First-principles data

When the (110) surface of Sr4Mg3Zn2 (C2/m) (thickness t = 8.5 Å) is calculated with DFT-r2SCAN, the surface energy γ is 0.7 J m⁻².
We ran HISS on the (001) surface of Ti8Ir2Ga (C2/m) (thickness t = 11.9 Å) (remark: doubtful: it includes the strain energy of another functional's geometry) and found that its surface energy γ is 2.9 J m⁻².
We ran DFT-PBEsol on the (100) surface of KCuO2 (Cmcm) (thickness t = 8.9 Å) and found that its surface energy γ is 0.2 J m⁻².
When the (10-10) surface of MgLaRu (P-62m) (thickness t = 12.5 Å) is calculated with DFT-PBEsol, the surface energy γ is 1.0 J m⁻².
When the (001) surface of CoNi2 (C2/c) (thickness t = 12.0 Å) is calculated with MACE-MPA-0 (machine-learned potential), the surface energy γ is 2.1 J m⁻².
We ran DFT (LDA) on the (11-20) surface of CaCu2S2 (P-3m1) (thickness t = 11.5 Å) (remark: doubtful: it includes the strain energy of another functional's geometry) and found that its surface energy γ is 0.8 J m⁻².
We ran DFT-r2SCAN on the (110) surface of Ba2ZnIn (Fm-3m) (11.6 Å film) and found that its surface energy γ is 0.4 J m⁻².
When the (100) surface of InBi3Te4 (I4/mmm) (thickness t = 16.0 Å) is calculated with BEEF-vdW (remark: doubtful: it includes the strain energy of another functional's geometry), the surface energy γ is 0.3 J m⁻².